DFT results

crystal, space group, functional, electron mass (along a) [m_e], electron mass (along c) [m_e], electron mass (along b) [m_e]
bismuth gallium oxide (Bi3GaO6), Cmc21, DFT (r2SCAN), 0.54, 1.3, 1.9